DFT results

Crystal & System & Theory & Remark & Result \\
\hline
non-crystalline Al$_2$O$_3$ with 7.2 surface OH groups per square nanometer & reaction C6H5S* + H2 → PhSH + H* at a full inhibitor layer of benzenethiol (bound by PhSH + OH* → C6H5S* + H2O; 2.7 per nm²), 1.11 nm² cell, gas at 10 Pa & transition-state theory on r2SCAN+rVV10 & this method missed its lab check on layers' densities and losses; one patch of a glass that a learned potential made; the reference surface relaxed to a lower form; the slab has a lower form & Arrhenius activation energy of desorption of the gaseous product (250 °C) 0.86 eV; log10 of the prefactor of desorption of the gaseous product in s⁻¹ (250 °C) 17.9; log10 of the rate constant of desorption of the gaseous product in s⁻¹ (250 °C) 9.6 \\
amorphous HfO2 with 6.7 OH per nm² & reaction O-H* + Hf(MeCp)2Me(OMe) → O-Hf(MeCp)2Me* + MeOH (Hf(MeCp)2Me(OMe) = methoxo(methyl)bis(methylcyclopentadienyl)hafnium) at a full inhibitor layer of bis(dimethylamino)dimethylsilane (bound by SiMe2(NMe2)2 + H* → SiC4H12N* + C2H7N; 1.7 per nm²), 1.19 nm² cell, gas at 10 Pa & transition-state theory on optB88-vdW//r2SCAN+rVV10 & not checked against measurements; a product has no bond to the surface, and might desorb; a surface atom is drawn up, over an unknown barrier; one patch of a glass that a learned potential made; with estimated vibrations & Arrhenius activation energy of desorption of the gaseous product (250 °C) 0.90 eV; log10 of the rate constant of desorption of the gaseous product in s⁻¹ (250 °C) 7.0 \\
amorphous SiO$_2$ with a methylated surface, used as a model of SiOCH, having 2.8 Si-CH$_3$ and 1.4 OH per square nanometer & reaction O-H* + HfI4 → O-HfI3* + HI, 1.45 nm² cell, gas at 10 Pa & transition-state theory on HSE06-D3(BJ)//r2SCAN+rVV10 & not checked against measurements; one patch of a glass that a learned potential made; the slab may have a lower form & Arrhenius activation energy of desorption of the gaseous product (250 °C) 0.44 eV; log10 of the rate constant of desorption of the gaseous product in s⁻¹ (250 °C) 9.7 \\
hydroxylated monoclinic ZrO2(-111), with 4.5 bridging OH per nm² & reaction OH* + BuPO3H2 → O2P(OH)Bu* + H2O (BuPO3H2 = butylphosphonic acid), 1.33 nm² cell, gas at 10 Pa & transition-state theory on ωB97M-V//r2SCAN+rVV10 & not checked against measurements; an upper limit; with estimated vibrations & Arrhenius activation energy of desorption of the gaseous product (250 °C) 1.36 eV; log10 of the rate constant of desorption of the gaseous product in s⁻¹ (250 °C) 3.3 \\
amorphous Si$_3$N$_4$ surface with 4.3 NH$_2$ nm⁻² and 4.3 NH nm⁻² & reaction N-H* + Ru(EtCp)2 → N-Ru(EtCp)* + EtCpH (Ru(EtCp)2 = bis(ethylcyclopentadienyl)ruthenium) at a full inhibitor layer of methanesulfonic acid (bound by MeSO3H + NH2* → CH3SO3* + NH3; 3.4 per nm²), less one molecule per cell,, 1.16 nm² cell, gas at 10 Pa & transition-state theory on ωB97M-V//r2SCAN+rVV10 & not checked against measurements; its edge-sharing tetrahedra may be unusually reactive; one patch of a glass that a learned potential made; the separated products may be too high; the slab has a lower form; with estimated vibrations & Arrhenius activation energy of desorption of the gaseous product (250 °C) 1.02 eV; log10 of the rate constant of desorption of the gaseous product in s⁻¹ (250 °C) 8.6 \\
non-crystalline TiO$_2$ with 4.1 surface OH groups per square nanometer & reaction [C5H13O2Si]* + Ru(tmm)(CO)3 → [C5H13O2Si]Ru(tmm)(CO)2* + CO (Ru(tmm)(CO)3 = tricarbonyl(trimethylenemethane)ruthenium) at a full inhibitor layer of trimethoxy(propyl)silane (bound by Si(nPr)(OMe)3 + H* → SiC5H13O2* + CH4O; 2.0 per nm²), 1.46 nm² cell, gas at 10 Pa & transition-state theory on r2SCAN+rVV10 & not checked against measurements; one patch of a glass that a learned potential made; with estimated vibrations & Arrhenius activation energy of desorption of the gaseous product (250 °C) 0.19 eV; log10 of the prefactor of desorption of the gaseous product in s⁻¹ (250 °C) 14.3; log10 of the rate constant of desorption of the gaseous product in s⁻¹ (250 °C) 12.5 \\
amorphous WO$_3$ with 4.1 × 10¹⁴ OH/cm² (model of W native oxide) & reaction O-H* + Ru(EtCp)2 → O-Ru(EtCp)* + EtCpH (Ru(EtCp)2 = bis(ethylcyclopentadienyl)ruthenium) at a full inhibitor layer of acetic acid (bound by AcOH + OH* → C2H3O2* + H2O; 3.4 per nm²), less one molecule per cell,, 1.46 nm² cell, gas at 10 Pa & transition-state theory on r2SCAN+rVV10 & not checked against measurements; one patch of a glass that a learned potential made; the separated products may be too high; with estimated vibrations & Arrhenius activation energy of desorption of the gaseous product (250 °C) 0.80 eV; log10 of the prefactor of desorption of the gaseous product in s⁻¹ (250 °C) 19.6; log10 of the rate constant of desorption of the gaseous product in s⁻¹ (250 °C) 11.9 \\
wurtzite-structure (B4) CoO(0001) with 5.7 bridging OH per nm², standing in for the native oxide of cobalt & reaction Ru(EtCp)2 → C14H17Ru* + H* (by C-H scission, and then H2O leaves to the gas, taking the surface's OH with it; Ru(EtCp)2 = bis(ethylcyclopentadienyl)ruthenium), 1.40 nm² cell, gas at 10 Pa & transition-state theory on HSE06-D3(BJ)//r2SCAN+rVV10 & not checked against measurements; other bonds change too & Arrhenius activation energy of desorption of the gaseous product (250 °C) 1.35 eV; log10 of the rate constant of desorption of the gaseous product in s⁻¹ (250 °C) 4.4 \\